[PBEsol on HSE06 geometries] bixbyite In2O3 (Ia-3, #206), Te-for-O substitution (Te(O)), charge +1, spin 1/2, about C1 symmetry, nucleus: In with 6 O at 2.13 to 2.22 Å, 5.51 Å from the atom with the most spin (remark: this charge is never the stable one; the isotropic part lacks core polarization): ¹¹⁵In isotropic hyperfine constant = 100 MHz, ¹¹⁵In anisotropic HF coupling A_aniso (A∥ = A_iso + 2A_aniso) = 1.50 MHz